DFT results

Ac2Rh (space group R-3m) by r²SCAN+rVV10 → volume per atom 36.1 Å³ per atom
monoclinic Cs2Ce2O5 (space group C2/m, no. 12) by DFT (r2SCAN) → bandgap (r2SCAN, SOC not included) 2.30 eV
C14 Laves phase KAu2 (space group P6_3/mmc, no. 194) by DFT (r2SCAN) → 400–700 nm absorption cross section per volume of a sphere in water in the small-particle limit 23 μm²/μm³, 700–1350 nm absorption cross section per volume of a sphere in water in the small-particle limit 12 μm²/μm³
orthorhombic La2Mg4FeRh (space group Amm2, no. 38) by DFT (r2SCAN) → mean Fe spin moment together with the spin it induces in its surroundings 2.2 μ_B